First-principles data

the RPA on two polymorphs (on r²SCAN's orbitals) run on Mg2TeSe [#160] finished: energy above the other structure by the RPA = 26 meV per atom
the RPA on two polymorphs (on r²SCAN's orbitals) run on LiCaN (lithium calcium nitride) [#62] finished: energy above the other structure by the RPA = -11 meV per atom